DFT results

Crystal & Space group & Case & Functional & Remark & Result & expt. \\
\hline
Sn₂TiS₃Se₃ & P3m1, trigonal & Sb_Sn (site 2 of 2), 1/8 substitution & DFT (LDA) & doubtful: the moment doesn't fit the electron count, so bands are partly filled on this k-mesh & M_tot per cell 0.523 Bohr magnetons; maximum local spin moment 0.067 Bohr magnetons & - \\
GeSiO₄ & P2₁, monoclinic & (100) surface plane, slab thickness = 8.8 Å & HSE06@PBE & - & IP 9.8 eV & - \\
HfZr2N3 & I4/mmm & (001) surface, 6.9 Å film & DFT-PBE & - & mean nearest-neighbour distance 2.227 angstrom; vertical distance between the film's topmost and bottommost nuclei 4.702 angstrom; shortest interatomic distance 2.161 angstrom & - \\
BiLiPd₂ & Fm3̄m, cubic & (110) surface plane, slab thickness = 4.6 Å & DFT-PBEsol & - & surface energy 0.7 J/m² & - \\
CuO & P4₂/mmc, tetragonal & (101) surface plane, slab thickness = 7.6 Å & DFT-r2SCAN & doubtful: it includes the strain energy of another functional's geometry & surface energy 0.8 J/m² & - \\
tetragonal ZrO₂ & - & - & DFT (LDA) & - & cell parameter a 3.563 angstrom; cell length c 5.114 angstrom; volumetric mass density 6.304 g cm⁻³; mean nearest-neighbour distance 2.075 angstrom; shortest interatomic distance 2.075 angstrom & a = 5.11 Å (tetragonal, face-centred fluorite-type cell), density 6.1 g/cm³ (tetragonal, theoretical density) \\
Sn₂AuIrZr₂ & R3m, rhombohedral & (112̄0) surface plane, slab thickness = 9.0 Å & DFT-PBEsol & - & mean nearest-neighbour distance 2.671 angstrom; vertical distance between the film's topmost and bottommost nuclei 7.209 angstrom; shortest interatomic distance 2.552 angstrom & - \\
GaScO₃ & C2/m, monoclinic & (100) surface plane, slab thickness = 6.3 Å & DFT (LDA) & - & electron affinity 3.5 eV & - \\
SnTaSe₄ & P2/m, monoclinic & - & optB88-vdW & - & DOS within ~0.4 eV of EF 0.363 states/eV per atom & - \\
HfSiC₂ & P3m1, trigonal & (112̄0) surface plane, slab thickness = 10.0 Å & DFT (LDA) & - & IP 4.1 eV & - \\
SnSi₆Ge₇ & R3, rhombohedral & neutral Sn_Si (site 1 of 2), supercell size: 28 atoms, reference: pure elements & DFT (LDA) & - & defect formation energy 0.3 eV & - \\
rock-salt HfN & - & (001) surface plane, slab thickness = 4.5 Å & DFT-PBE & - & DOS within ~0.2 eV of EF 0.474 states/eV per atom & - \\
BiAlNiPd & Pmn2₁, orthorhombic & - & DFT-PBE & - & average volume per atom 18 Å^3/atom & - \\
SnGe₂N₄ & Pm, monoclinic & - & DFT-PBEsol & - & formation energy per atom 0.0 eV atom⁻¹ & - \\
Ga₂BaAs₂ & P2₁/c, monoclinic & (010) surface plane, slab thickness = 5.1 Å & DFT-PBE & - & surface energy 0.6 J/m² & - \\
VLuS₆ & Pm, monoclinic & sheet, 2 layers thick & PBE+D3(BJ) & doubtful & vacuum work function 4.7 eV & - \\
WNb₂TaO₈ & Cmm2, orthorhombic & (010) surface plane, slab thickness = 7.0 Å & DFT-PBEsol & - & surface energy 1.2 J/m² & - \\
Ti & Fm-3m & (110) surface, 8.6 Å film & DFT-PBE & - & vacuum work function 3.1 eV & Ti (P63/mmc): work function 4.1 eV (approximate value, photoelectric threshold) \\
nickeline (NiAs) & - & - & DFT (LDA) & - & DOS within ~0.4 eV of EF 0.620 states/eV per atom & - \\
BaSrTi2O6 & Cm & N substituting for O (site 4 of 4), 4.17% N & DFT-PBE & doubtful & maximum local spin moment 0.473 Bohr magnetons & - \\
Pb₃K₂P & R3̄m, rhombohedral & - & DFT (LDA) & doubtful & DOS within ~0.4 eV of EF 0.416 states/eV per atom & - \\
Ba3SrSi4N8 & Cm & - & DFT-PBEsol & - & Ba–neighbour distance averaged over the 6 closest atoms 2.850 angstrom; Sr–neighbour distance averaged over the 6 closest atoms 2.806 angstrom & - \\
alpha-cristobalite SiO2 & P41212 & (001) surface, 8.9 Å film & SCAN & doubtful: it includes the strain energy of another functional's geometry & surface energy 2.2 J/m² & SiO2 (amorphous): mean surface energy 0.259 J/m² (296 K, heat of solution) \\
MgHgSe₂ & P3m1, trigonal & Au_Mg, 1/9 substitution & DFT-r2SCAN & doubtful: the moment doesn't fit the electron count, so bands are partly filled on this k-mesh & M_tot per cell 0.503 Bohr magnetons; maximum local spin moment 0.118 Bohr magnetons & - \\
ScTe & P6₃/mmc, hexagonal & neutral V_Te (site 2 of 2), Te-rich case, periodic cell with 32 atoms & DFT-PBEsol & - & defect formation energy 3.6 eV & - \\
ZrCuSiAs & P4/nmm & - & PET-OMat-S (machine-learned potential) & - & average volume per atom 16 Å^3/atom & - \\
SnGeO₄ & Pmn2₁, orthorhombic & neutral V_Sn, 24-atom simulation cell & mBJ & - & calculated E_gap (HOMO-LUMO) 1.073 eV & - \\
SnGe₄SiN₈ & C2/m, monoclinic & neutral Sn_Ge (4-fold site), 28-atom simulation cell & DFT-r2SCAN & - & calculated maximum gap around the Fermi energy 2.032 eV; calculated E_gap (HOMO-LUMO) 2.032 eV & - \\
Si4C3Sn & P3m1 & - & GFN1-xTB (tight binding) & - & DOS within ~0.4 eV of EF 0.321 states/eV per atom & - \\
CrB-type SrSi & - & (001) surface plane, slab thickness = 6.1 Å & DFT-PBE & - & DOS within ~0.2 eV of EF 1.085 states/eV per atom & - \\
Ga₃Mg & P6₃/mmc, hexagonal & neutral Hᵢ, 24-atom simulation cell & SCAN & doubtful & DOS within ~0.4 eV of EF 0.382 states/eV per atom & - \\
monoclinic AlGaO₃ & - & (100) surface plane, slab thickness = 6.0 Å & DFT-PBEsol & doubtful: it includes the strain energy of another functional's geometry & surface energy 0.6 J/m² & - \\